Q: What does r2SCAN give for an O atom (bonded to 3 In and 1 Ga; 3.40 Å from the defect) at an O vacancy (charge +2; the missing O was bonded to 1 In and 2 Ga; nearest metals Ga at 2.1 Å, In at 2.3 Å, Ga at 2.8 Å, In at 3.4 Å and Ga at 3.4 Å) in amorphous In-Ga-O with In:Ga = 3:1 (remark: not checked against measurements; a learned potential made the glass; includes a lasting rearrangement of the glass; without the cell's charged background, about 0.2 eV higher per unit of positive charge; with the core hole its sign may differ)?
A: The ΔEB(O 1s, initial state) with respect to the pristine-film O average is 0.39 eV and the change in the atom's initial-state O 1s binding energy on introducing the defect is 0.15 eV.

Task: estimate the r2SCAN result for an O atom (bonded to 1 In, 2 Ga and 1 Zn; 2.73 Å from the defect) at an O vacancy (charge 0; the missing O was bonded to 1 In and 2 Ga; nearest metals Ga at 1.5 Å, Ga at 1.5 Å, In at 2.3 Å, Ga at 2.7 Å and Ga at 3.5 Å) in amorphous phase of In-Ga-Zn-O with 2:3:1 cation stoichiometry (remark: not checked against measurements; a learned potential made the glass; with the core hole its sign may differ).
Answer: ΔEB(O 1s, initial state) with respect to the pristine-film O average 0.37 eV and change in the atom's initial-state O 1s binding energy on introducing the defect -0.04 eV

Q: What does r2SCAN give for an O atom (bonded to 1 In, 1 Ga and 1 Zn; 3.25 Å from the defect) at interstitial H (charge +1; as a hydroxyl; nearest metals Zn at 2.5 Å, Ga at 2.7 Å, In at 2.8 Å, Zn at 2.9 Å and Zn at 3.0 Å) in amorphous InGaZnO4 of low density (5.53 g/cm³) (remark: not checked against measurements; a learned potential made the glass; without the cell's charged background, about 0.2 eV higher per unit of positive charge; with the core hole its sign may differ)?
A: The ΔEB(O 1s, initial state) with respect to the pristine-film O average is -0.08 eV and the change in the atom's initial-state O 1s binding energy on introducing the defect is 0.03 eV.

Q: What does r2SCAN give for an O atom (neighbours In at 2.05 Å (which has 4 O), In at 2.07 Å (6 O), In at 2.10 Å (5 O); 2.6 Å from the defect) at an O vacancy (charge 0; the missing O was bonded to 1 In, 1 Ga and 1 Zn; nearest metals Ga at 1.5 Å, Zn at 1.6 Å, In at 2.1 Å, In at 3.2 Å and In at 3.4 Å) in amorphous In-Ga-Zn oxide (In:Ga:Zn = 4:2:3) (remark: not checked against measurements; a learned potential made the glass; with the core hole its sign may differ)?
A: The ΔEB(O 1s, initial state) with respect to the pristine-film O average is 0.12 eV and the change in the atom's initial-state O 1s binding energy on introducing the defect is 0.30 eV.

Task: estimate the r2SCAN result for an O atom (of a hydroxyl; neighbours Zn at 1.96 Å (which has 4 O), In at 2.08 Å (5 O); H at 0.976 Å; 0.98 Å from the defect) at interstitial H (charge -1; as a hydroxyl; nearest metals Zn at 2.4 Å, Zn at 2.4 Å, In at 2.5 Å, In at 2.6 Å and Zn at 3.4 Å) in amorphous In-Zn-O with In:Zn = 1:3 (remark: not checked against measurements; a learned potential made the glass; it may ionize in a larger cell; metals trap two of the electrons, and in HSE06 such forms are almost never as stable as charge +1; without the cell's charged background, about 0.2 eV higher per unit of positive charge; with the core hole its sign may differ).
Answer: ΔEB(O 1s, initial state) with respect to the pristine-film O average 0.32 eV and change in the atom's initial-state O 1s binding energy on introducing the defect 0.24 eV

Q: What does r2SCAN give for an O atom (bonded to 1 In and 2 Zn; 3.09 Å from the defect) at an O vacancy holding one H (charge +1; as H on metal; the missing O was bonded to 2 In and 1 Zn; nearest metals In at 2.0 Å, Zn at 2.1 Å, In at 2.2 Å, In at 3.1 Å and Zn at 3.7 Å) in amorphous In-Zn oxide (In:Zn = 1:1) (remark: not checked against measurements; a learned potential made the glass; without the cell's charged background, about 0.2 eV higher per unit of positive charge; with the core hole its sign may differ)?
A: The ΔEB(O 1s, initial state) with respect to the pristine-film O average is -0.24 eV and the change in the atom's initial-state O 1s binding energy on introducing the defect is 0.10 eV.

Q: What does r2SCAN give for an O atom (bonded to 1 Ga and 2 Zn; to 1 Ga and 3 Zn without the defect; 2.85 Å from the defect) at interstitial H (charge +1; as a hydroxyl; nearest metals Ga at 2.4 Å, Zn at 2.6 Å, Zn at 2.7 Å, Zn at 2.8 Å and Ga at 3.2 Å) in amorphous In-Ga-Zn oxide (In:Ga:Zn = 1:3:6) (remark: not checked against measurements; a learned potential made the glass; without the cell's charged background, about 0.2 eV higher per unit of positive charge; with the core hole its sign may differ)?
A: The ΔEB(O 1s, initial state) with respect to the pristine-film O average is -0.10 eV and the change in the atom's initial-state O 1s binding energy on introducing the defect is -0.24 eV.

Q: What does r2SCAN give for an O atom (bonded to 4 In; 3.91 Å from the defect) at an O vacancy holding one H (charge +1; as H on metal; the missing O was bonded to 3 In and 1 Ga; nearest metals Ga at 1.8 Å, In at 2.2 Å, In at 2.3 Å, In at 2.3 Å and In at 3.4 Å) in amorphous In-Ga-Zn oxide (In:Ga:Zn = 5:1:3) (remark: not checked against measurements; a learned potential made the glass; without the cell's charged background, about 0.2 eV higher per unit of positive charge; with the core hole its sign may differ)?
A: The ΔEB(O 1s, initial state) with respect to the pristine-film O average is 0.33 eV and the change in the atom's initial-state O 1s binding energy on introducing the defect is 0.23 eV.

Q: What does r2SCAN give for an O atom (bonded to 2 In and 2 Zn; 3.11 Å from the defect) at an O vacancy (charge +2; the missing O was bonded to 4 Zn; nearest metals Zn at 1.9 Å, Zn at 2.3 Å, Zn at 2.3 Å, Zn at 2.6 Å and Zn at 3.1 Å) in amorphous In-Zn-O with In:Zn = 1:5 (remark: not checked against measurements; a learned potential made the glass; without the cell's charged background, about 0.2 eV higher per unit of positive charge; with the core hole its sign may differ)?
A: The ΔEB(O 1s, initial state) with respect to the pristine-film O average is -0.01 eV and the change in the atom's initial-state O 1s binding energy on introducing the defect is 0.11 eV.

Q: What does r2SCAN give for an O atom (bonded to 3 Ga; 3.54 Å from the defect) at interstitial H (charge +1; as a hydroxyl; nearest metals Ga at 2.4 Å, Zn at 2.5 Å, Ga at 2.9 Å, In at 3.0 Å and In at 3.0 Å) in amorphous phase of In-Ga-Zn-O with 1:3:2 cation stoichiometry (remark: not checked against measurements; a learned potential made the glass; without the cell's charged background, about 0.2 eV higher per unit of positive charge; with the core hole its sign may differ)?
A: The ΔEB(O 1s, initial state) with respect to the pristine-film O average is 0.59 eV and the change in the atom's initial-state O 1s binding energy on introducing the defect is 0.05 eV.

Task: estimate the r2SCAN result for an O atom (bonded to 4 In; 2.88 Å from the defect) at an O vacancy holding one H (charge +1; as H on metal; the missing O was bonded to 3 In and 1 Zn; nearest metals Zn at 1.9 Å, In at 2.1 Å, In at 2.2 Å, In at 2.4 Å and In at 3.6 Å) in amorphous phase of In-Ga-Zn-O with 4:1:1 cation stoichiometry (remark: not checked against measurements; a learned potential made the glass; without the cell's charged background, about 0.2 eV higher per unit of positive charge; with the core hole its sign may differ).
Answer: ΔEB(O 1s, initial state) with respect to the pristine-film O average 0.49 eV and change in the atom's initial-state O 1s binding energy on introducing the defect 0.12 eV

Task: estimate the r2SCAN result for an O atom (bonded to 1 In and 2 Ga; 3.05 Å from the defect) at an O vacancy holding two H (charge +2; as one H on metal and a hydroxyl; the missing O was bonded to 1 In, 1 Ga and 2 Zn; nearest metals In at 2.0 Å, Zn at 2.2 Å, Zn at 2.4 Å, Ga at 2.6 Å and Zn at 3.5 Å) in amorphous phase of In-Ga-Zn-O with 1:1:2 cation stoichiometry (remark: not checked against measurements; a learned potential made the glass; includes a lasting rearrangement of the glass; without the cell's charged background, about 0.2 eV higher per unit of positive charge; with the core hole its sign may differ).
Answer: ΔEB(O 1s, initial state) with respect to the pristine-film O average 0.69 eV and change in the atom's initial-state O 1s binding energy on introducing the defect -0.09 eV

Q: What does r2SCAN give for an O atom (bonded to 4 In; 2.73 Å from the defect) at an O vacancy holding one H (charge +1; as H on metal; the missing O was bonded to 3 In; nearest metals In at 1.9 Å, In at 2.2 Å, In at 2.8 Å, In at 3.3 Å and In at 3.6 Å) in amorphous phase of In-Ga-Zn-O with 10:1:1 cation stoichiometry (remark: not checked against measurements; a learned potential made the glass; without the cell's charged background, about 0.2 eV higher per unit of positive charge; with the core hole its sign may differ)?
A: The ΔEB(O 1s, initial state) with respect to the pristine-film O average is 0.40 eV and the change in the atom's initial-state O 1s binding energy on introducing the defect is 0.27 eV.

Task: estimate the r2SCAN result for an O atom (bonded to 2 Ga and 1 Zn; 2.57 Å from the defect) at an O vacancy holding one H (charge -1; as H on metal; the missing O was bonded to 2 Ga and 2 Zn; nearest metals Ga at 1.3 Å, Zn at 1.8 Å, Zn at 2.1 Å, Zn at 3.2 Å and Zn at 3.4 Å) in amorphous Ga-Zn-O with Ga:Zn = 1:1 (remark: not checked against measurements; a learned potential made the glass; metals trap two of the electrons, and in HSE06 such forms are almost never as stable as charge +1; without the cell's charged background, about 0.2 eV higher per unit of positive charge; with the core hole its sign may differ).
Answer: ΔEB(O 1s, initial state) with respect to the pristine-film O average -0.36 eV and change in the atom's initial-state O 1s binding energy on introducing the defect -0.08 eV

Task: estimate the r2SCAN result for an O atom (bonded to 1 Ga and 2 Zn; 3.15 Å from the defect) at interstitial H (charge -1; as H on metal; nearest metals Zn at 1.6 Å, Zn at 1.7 Å, Zn at 2.4 Å, Zn at 2.8 Å and Ga at 3.5 Å) in amorphous Ga-Zn oxide (Ga:Zn = 2:1) (remark: not checked against measurements; a learned potential made the glass; usually not the lowest form at this charge; includes a lasting rearrangement of the glass; without the cell's charged background, about 0.2 eV higher per unit of positive charge; with the core hole its sign may differ).
Answer: ΔEB(O 1s, initial state) with respect to the pristine-film O average -0.18 eV and change in the atom's initial-state O 1s binding energy on introducing the defect 0.02 eV

Q: What does r2SCAN give for an O atom (bonded to 2 In and 1 Zn; 2.84 Å from the defect) at an O vacancy (charge +2; the missing O was bonded to 2 In and 2 Zn; nearest metals Zn at 1.9 Å, In at 2.2 Å, In at 2.3 Å, Zn at 2.6 Å and Ga at 3.2 Å) in amorphous In-Ga-Zn oxide (In:Ga:Zn = 5:1:6) (remark: not checked against measurements; a learned potential made the glass; without the cell's charged background, about 0.2 eV higher per unit of positive charge; with the core hole its sign may differ)?
A: The ΔEB(O 1s, initial state) with respect to the pristine-film O average is -0.15 eV and the change in the atom's initial-state O 1s binding energy on introducing the defect is 0.23 eV.

Task: estimate the r2SCAN result for an O atom (bonded to 2 Ga and 1 Zn; 3.27 Å from the defect) at an O vacancy (charge 0; the missing O was bonded to 2 In, 1 Ga and 1 Zn; nearest metals Zn at 1.7 Å, Ga at 1.7 Å, In at 2.6 Å, In at 3.0 Å and In at 3.7 Å) in amorphous phase of In-Ga-Zn-O with 3:2:1 cation stoichiometry (remark: not checked against measurements; a learned potential made the glass; with the core hole its sign may differ).
Answer: ΔEB(O 1s, initial state) with respect to the pristine-film O average 0.08 eV and change in the atom's initial-state O 1s binding energy on introducing the defect -0.08 eV

Q: What does r2SCAN give for an O atom (bonded to 3 Ga; 3.76 Å from the defect) at interstitial H (charge -1; as a hydroxyl; nearest metals Zn at 2.4 Å, Ga at 2.5 Å, Zn at 2.6 Å, Ga at 2.7 Å and Zn at 2.7 Å) in amorphous phase of In-Ga-Zn-O with 1:2:1 cation stoichiometry (remark: not checked against measurements; a learned potential made the glass; it may ionize in a larger cell; metals trap two of the electrons, and in HSE06 such forms are almost never as stable as charge +1; without the cell's charged background, about 0.2 eV higher per unit of positive charge; with the core hole its sign may differ)?
A: The ΔEB(O 1s, initial state) with respect to the pristine-film O average is 0.26 eV and the change in the atom's initial-state O 1s binding energy on introducing the defect is -0.07 eV.

Task: estimate the r2SCAN result for an O atom (bonded to 3 Ga; 3.08 Å from the defect) at an O vacancy (charge 0; the missing O was bonded to 3 Ga; nearest metals Ga at 1.3 Å, Ga at 1.7 Å, Ga at 3.0 Å, Ga at 3.2 Å and Ga at 3.3 Å) in amorphous Ga2O3 (remark: not checked against measurements; a learned potential made the glass; includes a lasting rearrangement of the glass; with the core hole its sign may differ).
Answer: ΔEB(O 1s, initial state) with respect to the pristine-film O average 0.52 eV and change in the atom's initial-state O 1s binding energy on introducing the defect 0.31 eV

Task: estimate the r2SCAN result for an O atom (bonded to 2 In and 1 Ga; 3.47 Å from the defect) at an O vacancy holding two H (charge +2; as one H on metal and a hydroxyl; the missing O was bonded to 2 In and 2 Zn; nearest metals Zn at 1.9 Å, In at 2.2 Å, In at 2.2 Å, Zn at 2.6 Å and Zn at 3.5 Å) in amorphous In-Ga-Zn oxide (In:Ga:Zn = 2:1:1) (remark: not checked against measurements; a learned potential made the glass; without the cell's charged background, about 0.2 eV higher per unit of positive charge; with the core hole its sign may differ).
Answer: ΔEB(O 1s, initial state) with respect to the pristine-film O average -0.06 eV and change in the atom's initial-state O 1s binding energy on introducing the defect -0.03 eV

Task: estimate the r2SCAN result for an O atom (neighbours Zn at 1.93 Å (which has 4 O), Zn at 1.95 Å (3 O), Ga at 1.96 Å (4 O), Zn at 1.97 Å (4 O); 2.86 Å from the defect) at an O vacancy (charge +2; the missing O was bonded to 4 Zn; nearest metals Zn at 2.4 Å, Zn at 2.5 Å, Zn at 2.5 Å, Zn at 2.7 Å and Zn at 3.6 Å) in amorphous Ga-Zn oxide (Ga:Zn = 1:5) (remark: not checked against measurements; a learned potential made the glass; without the cell's charged background, about 0.2 eV higher per unit of positive charge; with the core hole its sign may differ).
Answer: ΔEB(O 1s, initial state) with respect to the pristine-film O average 0.98 eV and change in the atom's initial-state O 1s binding energy on introducing the defect 0.82 eV

Q: What does r2SCAN give for an O atom (bonded to 3 Ga; 3.38 Å from the defect) at an O vacancy (charge +2; the missing O was bonded to 2 Ga and 1 Zn; nearest metals Ga at 2.0 Å, Zn at 2.4 Å, Ga at 2.9 Å, Ga at 3.0 Å and Ga at 3.1 Å) in amorphous Ga-Zn-O with Ga:Zn = 5:1 (remark: not checked against measurements; a learned potential made the glass; includes a lasting rearrangement of the glass; without the cell's charged background, about 0.2 eV higher per unit of positive charge; with the core hole its sign may differ)?
A: The ΔEB(O 1s, initial state) with respect to the pristine-film O average is 0.84 eV and the change in the atom's initial-state O 1s binding energy on introducing the defect is 0.42 eV.

Q: What does r2SCAN give for an O atom (bonded to 1 In and 2 Ga; 3.19 Å from the defect) at interstitial H (charge -1; as H on metal; nearest metals In at 1.8 Å, Ga at 2.1 Å, Ga at 3.1 Å, Ga at 3.4 Å and Ga at 3.7 Å) in amorphous In-Ga-O with In:Ga = 1:2 (remark: not checked against measurements; a learned potential made the glass; usually not the lowest form at this charge; without the cell's charged background, about 0.2 eV higher per unit of positive charge; with the core hole its sign may differ)?
A: The ΔEB(O 1s, initial state) with respect to the pristine-film O average is -0.36 eV and the change in the atom's initial-state O 1s binding energy on introducing the defect is 0.02 eV.

Q: What does r2SCAN give for an O atom (bonded to 2 In, 1 Ga and 1 Zn; 2.73 Å from the defect) at interstitial H (charge +1; as a hydroxyl; nearest metals Zn at 2.3 Å, Ga at 2.4 Å, Zn at 2.7 Å, In at 2.8 Å and Ga at 2.9 Å) in amorphous phase of In-Ga-Zn-O with 3:1:2 cation stoichiometry (remark: not checked against measurements; a learned potential made the glass; without the cell's charged background, about 0.2 eV higher per unit of positive charge; with the core hole its sign may differ)?
A: The ΔEB(O 1s, initial state) with respect to the pristine-film O average is 0.59 eV and the change in the atom's initial-state O 1s binding energy on introducing the defect is 0.03 eV.